Formula  Symmetry  Functional  p-type Fermi level limit above Ev [eV]  n-type pinning energy below the CBM [eV]
sodium dysprosium double tungstate  P2/c  the study of doping limits (r2SCAN, against HSE06's band edges)  2.13  0.46